| crystal | space group | system | method | remark | result |
|---|---|---|---|---|---|
| Bi1 O2 S3 Sb1 Sr2 | Cm, no. 8 | - | r²SCAN | - | formation energy -1.73 eV/atom |
| In6 O12 Re1 | R-3, no. 148 | neutral O vacancy (3-fold site), calculated in a cell of 38 atoms | EV93 | - | net spin moment of the cell 3.978 μB; largest spin moment on one atom 2.404 μB |
| Ge3 O8 Ti1 | Pmmm, no. 47 | Sb-on-Ge substitution (site 2 of 3), on 1 of 9 sublattice sites | PBEsol | doubtful | net spin moment of the cell 0.033 μB; largest spin moment on one atom 0.009 μB |
| Au1 Ga2 Se4 | P-42m, no. 111 | Si-on-Ga substitution, on 1 of 8 sublattice sites | r2SCAN+rVV10 | - | substitution energy 0.23 eV |
| Mg4 Pt1 Si2 | R-3m, no. 166 | (11-20) slab, d_slab = 11.0 Å | PBEsol | - | surface energy 0.98 J/m2 |
| As2 Ga1 In3 N2 | Cm, no. 8 | (010) slab, d_slab = 7.7 Å | HSE06 | - | calculated smallest direct gap 1.371 eV |
| BaNiSi | P4/nmm | (100) surface, 6.0 Å film | r²SCAN | - | calculated band gap 0.00 eV |
| O2 Se1 Sr4 Te1 | Amm2, no. 38 | - | r2SCAN0 | - | calculated band gap 3.30 eV |